La2Sc4Ge3O2 (I4/mmm), (101) surface, 12.6 Å film by PBEsol => near-Fermi-level density of states (DOS, window half-width ≈ 0.2 eV) 0.695 states/eV per atom
TaGeTe4 (Cmc21, #36), two-dimensional (2D) nanosheet, 1 layer by r²SCAN+D3(BJ) (remark: doubtful) => near-Fermi-level density of states (DOS, window half-width ≈ 0.2 eV) 0.410 states/eV per atom